Simulation summary

AlCl3 adsorbed on Al-terminated θ-CuAl2(001) precovered with 2.2 Me-amd per nm², 1.83 nm² cell, Me-amd: N,N'-dimethylacetamidinate by rev-vdW-DF2 (remark: the layer has a lower arrangement that the search missed) -> nearest-neighbor distance from adsorbate Al to surface Al 2.57 Å, shortest Cl-Al distance (adsorbate Cl, surface Al) 2.44 Å, length of the longest Al-Cl bond within the adsorbed species 2.32 Å
Al(CH3)2Cl adsorbed on the (10-11) facet of Ni2Al3 with Al as the terminating layer by rev-vdW-DF2 -> nearest-neighbor distance from adsorbate Al to surface Al 2.52 Å, shortest C-Al distance (adsorbate C, surface Al) 2.14 Å, shortest Cl-Al distance (adsorbate Cl, surface Al) 2.40 Å, length of the longest Al-C bond within the adsorbed species 2.25 Å, d_Al–Cl of the adsorbed species 2.37 Å
Al(C2H5)3 adsorbed on Al-terminated γ-TiAl(110) precovered with 2.9 CH3CH(CH3)O per nm², 1.37 nm² cell by rev-vdW-DF2 (remark: it may split as it lands) -> nearest-neighbor distance from adsorbate Al to surface Al 3.06 Å, length of the longest Al-C bond within the adsorbed species 2.05 Å, intramolecular C–C bond length of the adsorbed species 1.54 Å
Al(C2H5)3/Al3Ti(110) (Al termination, CH3CH(CH3)O precoverage 2.9 nm⁻²), 1.4 nm² cell by rev-vdW-DF2 (remark: an adsorbed state may be short-lived) -> nearest-neighbor distance from adsorbate Al to surface Al 3.00 Å, length of the longest Al-C bond within the adsorbed species 2.02 Å, d_max(C-C) within the adsorbate 1.54 Å